Computed values

When Co₄In₃Li [P4/mmm, No. 123] is calculated with PBEsol+SOC, the calculated band gap is 0.00 eV.

We ran HSE06 on Sn2SeO5 [P-421c] and found that its calculated band gap is 4.07 eV.